Computed values

formula; symmetry; method; mean atomic volume [Å³/atom]
Ba₄GeNI; I4mm; r2SCAN meta-GGA; 36